DFT results

1. Ba2MgAg3Zn4 in C222, Ga substituting for Zn (site 1 of 3), 1 in 12: SOGGA (remark: doubtful: it includes the strain energy of another functional's geometry) ΔE_sub -0.36 eV